compound & system & functional & remark & result \\
\hline
SiCl2F2 adspecies on the Si termination of CoSi2(111) & - & detailed balance with unit sticking on rev-vdW-DF2 & this method missed its lab check on binding energies & log10 of the desorption rate constant in s⁻¹ (200 °C) 13.3; log10 of the desorption rate constant in s⁻¹ (300 °C) 13.7; log10 of the desorption rate constant in s⁻¹ (400 °C) 13.9 \\
hydrogen interstitial in an amorphous Al2O3 capacitor stack with Mo(110) electrodes & 1.3 Å from the outermost electrode layer at interface 1, areal density 8.9×10¹³ cm⁻² & r2SCAN & one site in one model; not checked against measurements & formation energy at the electrode's Fermi level (against H2 molecules) -0.60 eV \\
the reaction TaCp(CO)4* → TaCp(CO)3* + CO* on Si-terminated TaSi2(10-12) & - & optB88-vdW//rev-vdW-DF2 & the same calculation in rev-vdW-DF2 missed its lab check; no saddle, and the path may rise further & energy of the proposed path's top relative to the gas-phase reactant -0.92 eV \\
adlayer of CuCp on Al-terminated θ-CuAl2(001) & slab cell with a surface area of 1.46 nm² & rev-vdW-DF2 & not checked against measurements & mean formation energy per adsorbate (4.8 per nm², against Cu(s), CH4(g) and H2(g)) 5.84 eV; mean formation energy per adsorbate (5.5 per nm², against Cu(s), CH4(g) and H2(g)) 6.08 eV \\
electron-induced heterolytic dissociation ReO3(NH2) → ReO3⁻ + NH2⁺ in the gas phase & - & CCSD(T)//ωB97X-D3(BJ) & not checked against measurements; some of this molecule's thresholds have a large triples correction & thermochemical threshold energy at 0 K 11.57 eV \\
monoclinic HfO2 & vanadium-on-Hf substitution, most stable configuration of each charge state & r2SCAN & not checked against measurements & transition level above valence band (+1/0) 1.33 eV; pressure coefficient of the transition level's height above the valence band (+1/0) 3 meV/GPa; pressure coefficient of the transition level's depth below the conduction band (+1/0) 2 meV/GPa \\
the reactant complex of the gas-phase oxygen transfer RhCl(PF3) + N2O → RhOCl(PF3) + N2 & triplet & PW6B95-D3(BJ)//ωB97X-D3(BJ) & not checked against measurements & enthalpy at 298 K relative to the separated reactants -23.4 kJ/mol \\
BH2N(C(CH3)(NCH3))(CH3) on Ni(111) & - & RPBE//rev-vdW-DF2 & the same calculation in rev-vdW-DF2 missed its lab check & adsorption energy (negative if bound) -0.52 eV; formation energy (against BH3(g), NH3(g), CH4(g) and H2(g)) 3.53 eV \\
second intermediate in the aqueous oxidation of the Si-Si bond of SiH2(OH)-Si(SiH3)3 (a cluster model of silicon) by H2O2 & 3 further explicit waters, etchant at 1 mol/L, multistep oxidation; at this point: adduct & B3LYP-D4/C-PCM & - & Si-Si distance (bond to the leaving group) 2.352 Å \\
sinoite (Si2N2O) & Zn-on-Si substitution (Zn_Si), spin state with total moment 1 μB for defect charge -1 and 0 μB for defect charge -2 & HSE06 & such energies were too low in their lab check & vertical emission energy if radiative (electron capture at charge -1) 3.68 eV; vertical photoionization energy (electron release from charge -2) 5.44 eV; vertical emission energy if radiative (hole capture at charge -2) 1.16 eV; vertical photoionization energy (hole release from charge -1) 2.92 eV \\
pair of Ru(0001) electrodes separated by amorphous HfO2 & Ru atom (bonded to 9 Ru at 2.54 to 2.75 Å and 1 Hf at 2.69 Å; in the electrode's outer plane) in a stack & PBEsol ΔSCF on r²SCAN geometries & atoms' shifts narrowly missed their lab check; one small model of the interface; the stack has a lower, rebuilt form & difference of the Ru 3d binding energy from that of gaseous RuO4 (the solid's counted from the Fermi level, and the gas's from the vacuum level) -15.07 eV; core-level Ru 3d binding-energy shift (relative to the mean line inside the electrode) -0.49 eV; initial-state part of the Ru 3d shift (relative to the mean line inside the electrode) -0.45 eV; final-state (screening) part of the Ru 3d shift (relative to the mean line inside the electrode) -0.04 eV \\
In-Ga-Zn oxide (amorphous, 1:2:1 metal atomic ratio) & O atom (neighbours Ga at 1.86 Å (which has 4 O), Ga at 1.92 Å (5 O), In at 2.08 Å (6 O); 2.45 Å from the defect) at interstitial H (charge -1; as H on metal; nearest metals Zn at 1.7 Å, Ga at 1.9 Å, Ga at 2.5 Å, Ga at 2.8 Å and Zn at 3.1 Å) & r2SCAN & not checked against measurements; a learned potential made the glass; usually not the lowest form at this charge; includes a lasting rearrangement of the glass; without the cell's charged background, about 0.2 eV higher per unit of positive charge; with the core hole its sign may differ & initial-state O 1s binding-energy shift (relative to its element's mean in the defect-free film) -0.34 eV; initial-state O 1s binding-energy shift (relative to the same atom without the defect) -0.95 eV \\
SiH3CH2CHCH2(ads) on the mixed Ni–Si termination of NiSi(010) (unit cell edges b < a < c) & - & rev-vdW-DF2 & - & zero-point energy change on adsorption 0.01 eV; net Bader charge on the adsorbate -1.19 e; work function change on adsorption (one adsorbate per 1.16 nm²) -0.51 eV; highest harmonic wavenumber of the adsorbate 2988 cm-1 \\
gaseous disilazane & - & ωB97M-V//ωB97X-D3(BJ) & - & N 2p share of the orbital emptied by vertical ionization 67 %; H 1s share of the orbital emptied by vertical ionization 30 %; root-mean-square radius of the orbital emptied by vertical ionization 1.8 Å \\
layered hexagonal (held flat) ZnO with Li on 8.33% of the cation sites and Ga on 8.33% of the cation sites & stress-free, one quasi-random Zn40Li4Ga4O48 cell & r²SCAN+rVV10 & - & volume per cation site 22.09 Å³; c/a ratio 1.299 \\
SiHI(ads) → SiI(ads) + H(ads) on Si-terminated Mo3Si(110) & - & optB88-vdW//rev-vdW-DF2 & not checked against measurements & reaction energy (each species adsorbed separately) 0.33 eV \\